Simulation summary

KScIn2Br6 (R3), Pb substituting for In (site 2 of 2), 1 in 6 by AM05 → energy of substitution 1.2 eV
1T-TiSe2 (P-3m1), Mo substituting for Ti, 1 in 9 by MACE-MPA-0 (machine-learned potential) (remark: doubtful: it includes the strain energy of another functional's geometry) → energy of substitution 1.9 eV
Ta2W3C5 (Cm), substitutional molybdenum impurity at the tungsten site (site 2 of 2), substituted fraction x = 1/9 by WC (remark: doubtful: it includes the strain energy of another functional's geometry) → energy of substitution 0.0 eV
Y12Ni6Sn (Im-3), substitutional silver impurity at the nickel site, substituted fraction x = 1/12 by SevenNet-0 (machine-learned potential) → energy of substitution 0.6 eV
PdAl2 (Fm-3m), substitutional lead impurity at the aluminum site, substituted fraction x = 1/32 by SOGGA (remark: doubtful) → energy of substitution 1.1 eV
Hf2TiS4Se2 (P-3m1), substitutional bromine impurity at the selenium site, substituted fraction x = 1/8 by DFT-LDA (remark: doubtful: it includes the strain energy of another functional's geometry) → energy of substitution -0.8 eV
Y2Ni3ZnGe4 (P-4m2), Al substituting for Zn, 1 in 4 by MACE-MPA-0 (machine-learned potential) → energy of substitution -0.3 eV
CaZrTi2O7 (C2), P substituting for O (site 3 of 4), 1 in 21 by DFT (PBEsol) → energy of substitution 6.2 eV